Within DFT-HSE06, Cd_In in bixbyite In₂O₃ in Ia-3 (charge state 0, total spin 1/2, In site with CN = 6 (avg. In–O 2.19 Å), point group ≈ C2) is found to have a total spin population on the Cd atoms of 0.09 electrons, a total spin population on the In atoms of -0.03 electrons and a total spin population on the O atoms of 0.94 electrons.